First-principles data

Q: What does DFT (LDA) give for a Hg_Cd^0 center (next to 2 S and 2 Te) in Hg2Cd2STe3 in Pmm2 (32-atom cell, μ_i = μ_i(pure element)) (remark: doubtful: it includes the strain energy of another functional's geometry)?
A: The defect formation enthalpy ΔH_f is 0.6 eV.

Q: What does DFT-r2SCAN give for CaTa2O6 in C2/m?
A: The unit-cell parameter a is 9.977 Å, the b is 3.817 Å and the lattice constant c is 7.241 Å.

Task: estimate the DFT-PBEsol result for a v_Ge^0 center (site 2 of 3) in GaCu3Y2Ge4 in P-4m2 (30-atom cell, μ_i = μ_i(pure element)).
Answer: defect formation enthalpy ΔH_f 1.0 eV

Q: What does DFT-r2SCAN give for NiAs-type zirconium monotelluride?
A: The second-order elastic constant C33 is 200.2 GPa, the second-order elastic constant C44 is 112.6 GPa, the Poisson's ratio (Voigt–Reuss–Hill average) is 0.252, the polycrystalline longitudinal sound velocity is 4.853 km/s, the transverse acoustic velocity v_T in polycrystalline form is 2.795 km/s and the θ_D from the mean sound velocity is 319.8 K.

Task: estimate the DFT-r2SCAN result for an Al_Ni center in NiRhP in P4/nmm (on 1 of 8 sublattice sites).
Answer: near-Fermi-level density of states (DOS, window half-width ≈ 0.4 eV) 0.319 states/eV per atom

Q: What does SOGGA11 give for Re2WMoS4Te4 in Cm?
A: The calculated band gap E_g is 0.0 eV.

Task: estimate the DFT-PBEsol result for CsYMnBr6 in P312.
Answer: magnetic moment 0.6 Bohr magnetons per atom

Task: estimate the DFT-r2SCAN result for RuKS3 in R-3m.
Answer: calculated band gap E_g 0.0 eV

Q: What does v2-sregTM give for Ti substituting for Cr (site 2 of 2) in Cr3C2 in Cmcm (1 in 18)?
A: The near-Fermi-level density of states (DOS, window half-width ≈ 0.4 eV) is 0.763 states/eV per atom.

Task: estimate the PBEsol+SOC result for the (110) surface of CrRuIrGa in F-43m (6.3 Å film) (remark: not the ground state).
Answer: calculated band gap E_g 0.0 eV

Q: What does PET-OMat-S (machine-learned potential) give for a neutral Mn vacancy in Li2ScMnSe4 in P2/m (32-atom cell, from the pure elements)?
A: The defect formation enthalpy ΔH_f is 1.6 eV.

Task: estimate the GAM result for Al2Ga2PSb3 in Pmm2 (remark: doubtful: the gap is so narrow that the bands may be inverted).
Answer: electron band mass 0.04 m₀

Task: estimate the r2SCAN+D3(BJ)-ATM result for a VMgN2(10-10) slab in R-3m (6.7 Å thick film).
Answer: highest spin moment of any atom 1.256 μB

Task: estimate the DFT-PBEsol result for an As_N center (site 1 of 3) in Hf6CN5 in R-3 (on 1 of 20 sublattice sites).
Answer: near-Fermi-level density of states (DOS, window half-width ≈ 0.4 eV) 0.231 states/eV per atom

Q: What does DFT-HSE06 give for a Pt_S center (site 2 of 3) in Cu2C3S3 in P-1 (on 1 of 12 sublattice sites)?
A: The near-Fermi-level density of states (DOS, window half-width ≈ 0.4 eV) is 0.149 states/eV per atom.

Q: What does DFT-r2SCAN give for Ge substituting for Pt in L12 FePt3 in Pm-3m (1 in 24) (remark: not the ground state)?
A: The near-Fermi-level density of states (DOS, window half-width ≈ 0.4 eV) is 0.766 states/eV per atom, the DOS spin polarization near E_F is -42.40 %, the net spin magnetic moment per cell is 37.49 μB and the highest spin moment of any atom is 3.604 μB.

Q: What does MACE-MPA-0 (machine-learned potential) give for Cs2K2Na4TeSe3 in Pm?
A: The bulk modulus is 19 GPa.

Q: What does DFT-r2SCAN give for RhK2Rb2O4 in C2/m?
A: The unit-cell parameter a is 9.073 Å, the b is 6.381 Å and the lattice constant c is 6.382 Å.

Q: What does DFT-HSE06 give for a Zr6NO2(001) slab in Pnnm (14.6 Å thick film)?
A: The work function is 2.8 eV.

Task: estimate the rVV10 result for TaSn3S4Se4 in Pm.
Answer: lowest q = 0 optical phonon frequency ν_opt (minus sign if imaginary) 47.36 cm⁻¹

Task: estimate the DFT-r2SCAN result for HfK2HF5 in Amm2 (remark: doubtful: two programs disagree under PBEsol).
Answer: transverse acoustic velocity v_T in polycrystalline form 2.458 km/s

Q: What does DFT-HSE06 give for In substituting for Cu in L12 AuCu3 in Pm-3m (8.33% In)?
A: The near-Fermi-level density of states (DOS, window half-width ≈ 0.4 eV) is 0.253 states/eV per atom.

Task: estimate the AM05 result for a sheet of MnSn2O2Cl2.
Answer: calculated widest band gap in the vicinity of the Fermi level 1.239 eV and calculated electronic gap between occupied and empty levels 1.239 eV

Task: estimate the DFT (LDA) result for Al3Ni3Fe2 in Amm2 (remark: doubtful).
Answer: bulk modulus 196 GPa